Computed values

Q: What does r2SCAN give for Tb3Pt2Ga9 (Immm)?
A: The volume is 18 Å³ per atom.

Task: estimate the r2SCAN result for ReSiTi (P-62m, #189).
Answer: states at the Fermi level 0.21 per eV per atom